Calculated properties

Formula  Symmetry  System  Functional  Remark  Result  measured
orthorhombic arsenic pentaselenide  #43  -  PET-OMAD-S (machine-learned potential)  -  formation energy 0.02 eV/atom  -
CdInAlTe4  -  sheet  TPSS  -  electron effective mass 0.14 m_e  -
tetragonal Ca4O5Zn  #139  uniaxial strain ∥ [001]: +1.6%, transverse dimensions constant  DFT (PBE)  -  mean distance to the nearest neighbour 2.289 Å; shortest distance from Zn to its first shell of neighbours 2.211 Å; longest distance from Zn to its first shell of neighbours 2.393 Å  -
hexagonal CuFeP  #189  -  vdW-DF  -  magnetic moment 0.66 μB/atom  -
Ca3Os2MnO9  Cmcm  -  PBE+U  -  formation energy -2.27 eV/atom  -
β-silicon nitride  -  +2% biaxial (0001) strain at constant perpendicular cell length  GFN1-xTB (tight binding)  -  electron effective mass 1.25 m_e  Si3N4 (amorphous): electron mass 0.5 m_e (film, approximate value)
hexagonal Hg2La  #191  -  DFT (PBE)  -  density of states within about 0.2 eV of the Fermi level 0.765 states/eV per atom; mean Fermi velocity 5.057 10⁵ m/s  -
orthorhombic AgW  #51  -  DFT (PBE)  -  formation energy 0.67 eV/atom  -
monoclinic CdHgMg2Te4  #8  +0.75% equibiaxial strain in (001)  HSE06@PBE  -  calculated band gap 1.74 eV  -
hexagonal boron nitride  #187  -  rev-vdW-DF2  -  electron effective mass 0.85 m_e  -
C14 Mn2Ti  -  under uniaxial strain of +1.5% in the [1-100] direction  DFT (PBEsol)  -  mean transverse strain -0.569 %  -
tetragonal Pb2SSe2Zn  #119  -  r2SCAN meta-GGA  without LO-TO splitting  highest zone-center phonon 236 cm-1  -